r²SCAN-L run on hexagonal Pd6CdGa in P-6m2, no. 187 finished: volume = 15.7 Å³/atom
HSE03 run on orthorhombic Ta8Pt in Fmmm, no. 69, (001) surface, t_film = 20.5 Å finished: work function = 4.82 eV
SevenNet-l3i5 (machine-learned potential) run on Pt5Cu in C2/m, (110) surface, 5.3 Å film finished: surface energy = 1.47 J/m2
GGA-PBEsol run on SrCaRhGa, (11-20) film, about 11 Å thick (on the ordered crystal's own axes) finished: density of states within about 0.2 eV of the Fermi level = 0.669 states/eV per atom